{"formula": "the reaction HCl* → Cl* + H* on Ru(0001) precovered with 6.9 Cl per nm²", "case": "1.02 nm² cell", "xc": "optB88-vdW//rev-vdW-DF2", "remark": "the same calculation in rev-vdW-DF2 missed its lab check on clean surfaces' barriers; any barrier to entering the layer is left out; the saddle is mainly another motion than the bond's breaking", "saddle-point energy with respect to the gaseous reactant [eV]": 0.10}